spinel cobalt(II,III) sulfide
functional: DFT-r2SCAN
remark: doubtful: the cells may be in different spin or electronic states, so their differences needn't come from the stated change
DOS within ~0.4 eV of E_F: 0.640 states/eV per atom

Co4SiV [Pmc21]
functional: DFT-PBE
DOS within ~0.4 eV of E_F: 0.881 states/eV per atom
spin polarization around the Fermi energy: -10.48 %
largest local spin magnetic moment μ_spin: 0.463 μ_B

TaMoS2Se2 [P3m1], phosphorus substituting for sulfur (PS) (next to 3 Mo), -1.5% (0001) epitaxial strain, dopant fraction 1/8
functional: PBE+D3(BJ)
remark: doubtful
DOS within ~0.4 eV of E_F: 0.477 states/eV per atom

Zr2CN [P4/mmm]
functional: DFT-PBE
DOS within ~0.4 eV of E_F: 0.248 states/eV per atom

Sr2CaReS6 [I4/m]
functional: DFT-r2SCAN
remark: doubtful: the average over energy may be far from the value at the Fermi level itself, and can even change the other way
DOS within ~0.4 eV of E_F: 0.508 states/eV per atom

ordered SnSi1.5Ge0.5C2 [P3m1], neutral germanium antisite on the carbon site (GeC) (next to 1 Si), 40 atoms/cell
functional: DFT-PBE
DOS within ~0.4 eV of E_F: 0.104 states/eV per atom

zirconium(IV) telluride (ZrTe2) [P-3m1], tantalum substituting for zirconium (TaZr), doped with 25% tantalum and biaxially strained by +1.5% in the (0001) plane
functional: DFT-r2SCAN
DOS within ~0.4 eV of E_F: 0.382 states/eV per atom

ZrPtSi2 [Pmma], neutral vacancy on the zirconium sublattice (VZr), 32 atoms/cell
functional: DFT (LDA)
DOS within ~0.4 eV of E_F: 0.488 states/eV per atom